Simulation summary

a-InGaZnO4 at a low density of 5.24 g/cm³, In atom (bonded to 5 O; 3.35 Å from the defect) at interstitial H (charge -1; as H on metal; nearest metals Zn at 1.6 Å, Zn at 1.7 Å, In at 3.3 Å, Zn at 3.4 Å and Zn at 3.4 Å)
functional: HSE06 on r2SCAN geometries
remark: such values missed their lab check, which had only other elements; a learned potential made the glass; usually not the lowest form at this charge; the sign means little, as η is near 1
quadrupole coupling C_Q of ¹¹⁵In: 237 MHz

amorphous oxide with a metal composition of In:Ga:Zn = 10:1:1, In atom (bonded to 5 O; 3.69 Å from the defect) at an O vacancy (charge +2; the missing O was bonded to 3 In; nearest metals In at 1.9 Å, In at 2.2 Å, In at 2.6 Å, In at 3.5 Å and In at 3.7 Å)
functional: HSE06 on r2SCAN geometries
remark: such values missed their lab check, which had only other elements; a learned potential made the glass; the structure isn't a minimum in HSE06; includes a lasting rearrangement of the glass
quadrupole coupling C_Q of ¹¹⁵In: -232 MHz